Q: What does r2SCAN meta-GGA give for Rb-site Sr (Sr<sub>Rb</sub>) in rubidium cobalt sulfide (Rb<sub>2</sub>CoS<sub>2</sub>) [Ibam, #72] (1/12 substitution) (remark: not the ground state)?
A: The net spin moment of the cell is 17 μB and the largest spin moment on one atom is 2.428 μB.

Task: estimate the GAM result for a neutral Cl interstitial in RbCrCl3 [P-1] (30-atom cell) (remark: not the ground state).
Answer: net spin moment of the cell 23 μB and largest spin moment on one atom 3.757 μB

Q: What does r2SCAN+rVV10 give for Si-site Re (Re<sub>Si</sub>) in Ba<sub>3</sub>SiO<sub>5</sub> (tribarium silicate) [I4/mcm, #140] (1/4 substitution)?
A: The net spin moment of the cell is 1 μB and the largest spin moment on one atom is 0.392 μB.

Q: What does r2SCAN+D3(BJ)-ATM give for Cl substituting for I (next to 3 Mg) in Mg2VI6 [P-1] (1 in 24)?
A: The net spin moment of the cell is 12 μB and the largest spin moment on one atom is 2.791 μB.

Task: estimate the r2SCAN+rVV10 result for a neutral vacancy on the Sc sublattice (V<sub>Sc</sub>) in scandium zinc chromium oxide (ScZnCrO<sub>4</sub>) [Imma, #74] (28-atom supercell) (remark: doubtful).
Answer: net spin moment of the cell 0.145 μB and largest spin moment on one atom 1.975 μB

Q: What does GAM give for In-site Ru (Ru<sub>In</sub>) (next to 4 P) in In<sub>3</sub>Al<sub>3</sub>P<sub>5</sub>Sb [Pm, #6] (1/6 substitution) (remark: doubtful: the moment doesn't fit the electron count, so bands are partly filled on this k-mesh)?
A: The net spin moment of the cell is 1.222 μB and the largest spin moment on one atom is 0.674 μB.

Task: estimate the GGA-PBEsol result for P substituting for Al in Sr2AlNbO6 [Fm-3m] (1 in 4) (remark: doubtful: the moment doesn't fit the electron count, so bands are partly filled on this k-mesh).
Answer: net spin moment of the cell 1.333 μB and largest spin moment on one atom 0.229 μB

Task: estimate the DFT-LDA result for As substituting for O (5-fold site) in orthorhombic CaTiO3 [Pnma] (1 in 24).
Answer: net spin moment of the cell 1 μB and largest spin moment on one atom 0.664 μB

Task: estimate the TASK result for Se-site P (P<sub>Se</sub>) (next to 4 Cd) in beryllium cadmium selenide (BeCd<sub>4</sub>Se<sub>5</sub>) [I-4, #82] (1/15 substitution) (remark: doubtful: the moment doesn't fit the electron count, so bands are partly filled on this k-mesh).
Answer: net spin moment of the cell 0.787 μB and largest spin moment on one atom 0.146 μB

Task: estimate the optB88-vdW result for Ru-site Rh (Rh<sub>Ru</sub>) in double perovskite NaLa<sub>2</sub>RuO<sub>6</sub> (1/4 substitution) (remark: not the ground state; doubtful: the moment doesn't fit the electron count, so bands are partly filled on this k-mesh).
Answer: net spin moment of the cell 10.66 μB and largest spin moment on one atom 1.784 μB

Q: What does vdW-DF2 give for a neutral vacancy on the Ga sublattice (V<sub>Ga</sub>) (site 6 of 6) in gallium aluminum phosphide (Ga<sub>3</sub>AlP<sub>4</sub>) [P3m1, #156] (48-atom supercell) (remark: doubtful)?
A: The net spin moment of the cell is 0.988 μB.

Q: What does MS1 give for Cl-site S (S<sub>Cl</sub>) (site 1 of 3) in CsAlCl<sub>4</sub> (caesium tetrachloroaluminate) [Pnma, #62] (1/32 substitution)?
A: The net spin moment of the cell is 1.006 μB and the largest spin moment on one atom is 0.523 μB.

Q: What does HSE06 hybrid DFT give for a neutral vacancy on the Ba sublattice (V<sub>Ba</sub>) in BaSn<sub>2</sub>F<sub>5</sub>I [Pmma, #51] (36-atom supercell) (remark: doubtful)?
A: The net spin moment of the cell is 0.500 μB and the largest spin moment on one atom is 0.178 μB.

Q: What does GGA-PBEsol give for Hg-site Au (Au<sub>Hg</sub>) in cadmium mercury sulfide (CdHgS<sub>2</sub>) [R-3m, #166] (1/7 substitution) (remark: doubtful)?
A: The net spin moment of the cell is 0.228 μB and the largest spin moment on one atom is 0.026 μB.

Q: What does GGA-PBEsol give for Al-site Hg (Hg<sub>Al</sub>) (site 2 of 2) in gallium aluminum nitride (Ga<sub>3</sub>Al<sub>4</sub>N<sub>7</sub>) [C2/m, #12] (1/16 substitution) (remark: doubtful: the moment doesn't fit the electron count, so bands are partly filled on this k-mesh)?
A: The net spin moment of the cell is 0.882 μB and the largest spin moment on one atom is 0.139 μB.

Q: What does GGA-PBEsol give for W substituting for Zr in ZrSiO4 [I41/amd] (1 in 8)?
A: The net spin moment of the cell is 2 μB and the largest spin moment on one atom is 1.098 μB.

Q: What does GGA-PBEsol give for a neutral vacancy on the S sublattice (V<sub>S</sub>) in Pu<sub>2</sub>O<sub>2</sub>S (plutonium(III) oxysulfide) [P-3m1, #164] (30-atom supercell)?
A: The net spin moment of the cell is 62 μB and the largest spin moment on one atom is 4.232 μB.

Q: What does r2SCAN meta-GGA give for B-site Si (Si<sub>B</sub>) in a sheet of BSe (boron monoselenide) (1/32 substitution)?
A: The net spin moment of the cell is 1 μB and the largest spin moment on one atom is 0.052 μB.

Q: What does r2SCAN meta-GGA give for Cl substituting for F (site 3 of 3) in Cs3CuF6 [P-1] (1 in 18)?
A: The net spin moment of the cell is 6 μB and the largest spin moment on one atom is 1.143 μB.

Q: What does GGA-PBEsol give for C-site Se (Se<sub>C</sub>) (6-fold site) in Al<sub>6</sub>C<sub>3</sub>N<sub>2</sub> [R-3m, #166] (1/12 substitution) (remark: doubtful)?
A: The net spin moment of the cell is 0.387 μB and the largest spin moment on one atom is 0.014 μB.

Task: estimate the GGA-PBEsol result for S-site P (P<sub>S</sub>) (next to 6 Ca) in calcium magnesium sulfide (Ca<sub>2</sub>MgS<sub>3</sub>) [P-3m1, #164] (1/12 substitution) (remark: doubtful: the moment doesn't fit the electron count, so bands are partly filled on this k-mesh).
Answer: net spin moment of the cell 0.888 μB and largest spin moment on one atom 0.252 μB

Task: estimate the optB86b-vdW result for a neutral Ta vacancy in Ta2CrFe [Fm-3m] (32-atom cell) (remark: doubtful).
Answer: net spin moment of the cell 0.013 μB

Q: What does r2SCAN+D3(BJ) give for O-site S (S<sub>O</sub>) (3-fold site) in orthorhombic copper metagermanate [Pmma, #51] (1/18 substitution) (remark: not the ground state)?
A: The net spin moment of the cell is 6 μB and the largest spin moment on one atom is 0.719 μB.

Task: estimate the GGA-PBEsol result for Ca-site vanadium in K2NiF4-type calcium orthosilicate (1/10 substitution).
Answer: net spin moment of the cell 3 μB and largest spin moment on one atom 2.584 μB